We ran BEEF-vdW on rev-vdW-DF2 geometries on an ordered monolayer of the carboxylic acid C9H18O2 (R-COOH → RCOO* + ½ H2, R = octyl) on bare W(110) (4.72 molecules per nm², 1 per cell) (remark: this kind of calculation missed its lab check; such changes were mostly too negative) and found that its work function shift ΔΦ on coating is -2.16 eV.
When an ordered monolayer of the amine C6H7N (R-NH2 → RNH2*, R = phenyl) on clean Cu(111) single-crystal surface (surface density 4.55 molecules per nm², 2 in each cell) is calculated with optB88-vdW on rev-vdW-DF2 geometries (remark: this kind of calculation missed its lab check; such changes were mostly too negative; noisy by about 0.05 eV; not every molecule is bonded to the surface), the work function shift ΔΦ on coating is -1.40 eV.
We ran optB88-vdW on rev-vdW-DF2 geometries on an ordered monolayer of the thiol C6HF5S (R-SH → RS* + H*, R = pentafluorophenyl, H* on a surface anion) on bare (0001)-oriented α-Al2O3 substrate (surface density 2.04 molecules per nm², 2 in each cell) (remark: this kind of calculation missed its lab check; such changes were mostly too negative; a surface atom has sunk, which raises the work function, and another form may be as low) and found that its change in work function after coating, taken as the vacuum-level step with band bending neglected is 1.01 eV.
We ran r²SCAN+rVV10 on rev-vdW-DF2 geometries on an ordered monolayer of the thiol C4H10S (R-SH → RS* + H*, R = butyl, H* on a surface anion) on bare wurtzite ZnO(10-10) (surface density 4.47 molecules per nm², 3 in each cell) (remark: this kind of calculation missed its lab check; such changes were mostly too negative) and found that its change in work function after coating, taken as the vacuum-level step with band bending neglected is -0.63 eV.
We ran rev-vdW-DF2 on an ordered monolayer of the phosphonic acid C6H7O3P (R-PO(OH)2 → RPO3* + H2, R = phenyl) on clean Ru(0001) single-crystal surface (surface density 3.97 molecules per nm², 2 in each cell) (remark: this kind of calculation missed its lab check; such changes were mostly too negative) and found that its work function shift ΔΦ on coating is -1.34 eV.
When an ordered monolayer of the thiol C6H5F9S (R-SH → RS* + H*, R = 1H,1H,2H,2H-perfluorohexyl, H* on a surface anion) on adsorbate-free monoclinic HfO2(-111) surface (surface density 2.29 molecules per nm², 1 in each cell) is calculated with rev-vdW-DF2 (remark: this kind of calculation missed its lab check; such changes were mostly too negative), the change in work function after coating, taken as the vacuum-level step with band bending neglected is -0.53 eV.
We ran optB88-vdW on rev-vdW-DF2 geometries on an ordered monolayer of the phosphonic acid C12H27O3P (R-PO(OH)2 → RPO3H* + ½ H2, R = dodecyl) on bare Co(0001) (4.76 molecules per nm², 1 per cell) (remark: this kind of calculation missed its lab check; such changes were mostly too negative; noisy by about 0.05 eV) and found that its work function shift ΔΦ on coating is -1.55 eV.
We ran rev-vdW-DF2 on an ordered monolayer of the carboxylic acid C9H18O2 (R-COOH → RCOO* + H*, R = octyl, H* on a surface anion) on bare anatase TiO2(101) (3.45 molecules per nm², 2 per cell) (remark: this kind of calculation missed its lab check; such changes were mostly too negative; protons moved, so the layer isn't quite the equation's product) and found that its change in work function after coating, taken as the vacuum-level step with band bending neglected is -1.49 eV.
We ran optB88-vdW on rev-vdW-DF2 geometries on an ordered monolayer of the carboxylic acid C11H5F17O2 (R-COOH → RCOO* + ½ H2, R = 1H,1H,2H,2H-perfluorodecyl) on clean Mo(110) single-crystal surface (surface density 2.38 molecules per nm², 1 in each cell) (remark: this kind of calculation missed its lab check; such changes were mostly too negative; noisy by about 0.05 eV; a carboxylate has bent over, and binds through its carbon too) and found that its work function shift ΔΦ on coating is 0.57 eV.
When an ordered monolayer of the thiol C11H22S (R-SH → RS* + H*, R = undec-10-enyl, H* on a surface anion) on unmodified Cu2O (111) surface (surface density 4.84 molecules per nm², 3 in each cell) is calculated with BEEF-vdW on rev-vdW-DF2 geometries (remark: this kind of calculation missed its lab check; such changes were mostly too negative; a non-stoichiometric surface may be more stable; the molecules pull a cation off the surface, and may etch it), the change in work function after coating, taken as the vacuum-level step with band bending neglected is -0.93 eV.
When an ordered monolayer of the phosphonic acid C8H19O3P (R-PO(OH)2 → RPO3H* + ½ H2, R = octyl) on clean Ir(111) single-crystal surface (surface density 5.24 molecules per nm², 1 in each cell) is calculated with rev-vdW-DF2 (remark: this kind of calculation missed its lab check; such changes were mostly too negative), the work function shift ΔΦ on coating is -2.76 eV.
When an ordered monolayer of the carboxylic acid C19H38O2 (R-COOH → RCOO* + ½ H2, R = octadecyl) on clean Ta(110) single-crystal surface (surface density 3.72 molecules per nm², 2 in each cell) is calculated with r²SCAN+rVV10 on rev-vdW-DF2 geometries (remark: this kind of calculation missed its lab check; such changes were mostly too negative; a carboxylate has bent over, and binds through its carbon too), the work function shift ΔΦ on coating is -1.99 eV.
When an ordered monolayer of the phosphonic acid C18H39O3P (R-PO(OH)2 → RPO3H* + H*, R = octadecyl, H* on a surface anion) on adsorbate-free monoclinic WO3(001) surface (surface density 1.84 molecules per nm², 1 in each cell) is calculated with optB88-vdW on rev-vdW-DF2 geometries (remark: this kind of calculation missed its lab check; such changes were mostly too negative; protons moved, so the layer isn't quite the equation's product), the change in work function after coating, taken as the vacuum-level step with band bending neglected is -1.12 eV.
We ran BEEF-vdW on rev-vdW-DF2 geometries on an ordered monolayer of the phosphonic acid C12H27O3P (R-PO(OH)2 → RPO3* + H2, R = dodecyl) on unmodified TiN (100) surface (surface density 3.74 molecules per nm², 1 in each cell) (remark: this kind of calculation missed its lab check; such changes were mostly too negative) and found that its work function shift ΔΦ on coating is 0.80 eV.